Calculated properties

| formula | symmetry | theory | remark | mixing enthalpy with respect to Fm-3m K<sub>2</sub>NaIrH<sub>6</sub> and Fm-3m Ag<sub>2</sub>NaIrH<sub>6</sub> [meV/atom] |
|---|---|---|---|---|
| Ag1 H6 Ir1 K1 Na1 | F-43m | LDA | doubtful: it includes the strain energy of another functional's geometry | -0.383 |